First-principles data

Mg3ZnO4 (magnesium zinc oxide) (Pmmm, No. 47) | GW (G0W0@PBE) | calculated minimum direct band gap 5.711 eV
CsKLaBiSe4 (P2/m) | sX-LDA | calculated minimum direct band gap 2.221 eV
Cu6V2S4TeSe3 (Cm, No. 8), (001) in-plane biaxial strain of +0.5% | r2SCAN0 | calculated minimum direct band gap 2.644 eV
La2YIn3Te6 (lanthanum yttrium indium telluride) (C2/m, No. 12) | MVS | calculated minimum direct band gap 0.963 eV